Computed values

We ran r²SCAN+rVV10 on Pt3CTe (I4/mmm) and found that its magnetic moment is 0.00 μB per atom.